Crystal; Symmetry; System; Functional; Remark; Result; experimental value
Li2CdTe2 (lithium cadmium telluride); P21/m, #11; -; MACE-MPA-0 (machine-learned potential); doubtful: it relaxed to a cell whose proportions differ from the given one's by over 8%; V/N 28.2 A^3/atom; -
TaF3Br; C2/m, #12; -; rVV10; -; V/N 19.5 A^3/atom; -
UNiSb2 (uranium nickel antimonide); P4/nmm, #129; -; GGA-PBEsol; not the ground state; V/N 20.6 A^3/atom; -
C12H10Cl2HgN2O4; P-1, #2; external pressure of 1.5 GPa; rVV10; doubtful; directionally averaged hole effective mass (harmonic mean) 1.997 mₑ; -
TaPt2S3Se3; Cm, #8; under biaxial strain of +3.6% in the (100) plane; rev-vdW-DF2; -; V/N 21.0 A^3/atom; -
intermetallic TaHf6; I4/mmm, #139; -; GGA-PBEsol; -; V/N 21.0 A^3/atom; -
C2H6N10S2; P-1; at 1.5 GPa; r2SCAN+D3(BJ); -; "d_max from N to its first coordination shell 1.359 Å; dilatation ΔV/V -5.947 %"; -
intermetallic Co5Al; P-62m, #189; under biaxial strain of -1% in the (0001) plane; MS-PBEl; -; computed band gap 0.00 eV; -
CoCu2Ti4; R-3m; on the lattice of CoCu2Al4; PBEsol+DMFT; -; "largest long-lived d-shell local moment in the paramagnetic state 0.190 μB; maximum instantaneous local moment of a d shell 1.670 μB; quasiparticle mass enhancement 1/Z 1.203"; -
Cs2Hg2Te3 (cesium mercury telluride); C2/m, #12; -; HSE; -; "lattice constant a 16.09 Å; length of lattice vector b 4.776 Å; unit cell dimension c 9.832 Å; density 5.730 g/cm^3; mean distance to the closest neighbouring atom 3.088 Å; β (conventional cell) 126.4 deg"; -
Cu3Au-type PtCu3; -; under biaxial strain of -2% in the (110) plane; EAM (force field); -; "strain energy 8.264 meV/atom; average in-plane stress (tensile positive) -5.734 GPa"; -
intermetallic FePd3; P4/mmm, #123; -; rVV10; -; "DOS within ~0.4 eV of E_F 1.123 states/eV per atom; largest local magnetic moment (spin contribution) 3.329 μB; magnetocrystalline anisotropy K per atom (K > 0 for an easy axis) 0.012 meV/atom; magnetocrystalline anisotropy energy per unit volume (positive values favor an easy axis) 0.124 MJ/m³; orbital magnetic moment μ_L of the most magnetic species 0.076 μB"; FePd3 (Cu3Au type, Pm-3m): ordered moment 2.73 μB (for Fe, 300 K, neutron diffraction and magnetization)
Sr6In2O (strontium indium oxide); Fm-3m, #225; +0.5% uniaxial deformation along [111]; GGA-PBEsol; -; computed band gap 0.00 eV; -
Si4CSn2Ge; P1; Cm order with 67% unlike pairs; r²SCAN; -; V/N 20.8 A^3/atom; -
Na4GaI5 (sodium gallium iodide); C2/m, #12; -; HSE; -; computed band gap 3.86 eV; -
TeAsI; P21/m, #11; -; RPA@r2SCAN; -; total energy with respect to the P3m1 structure -9.29 meV/atom; -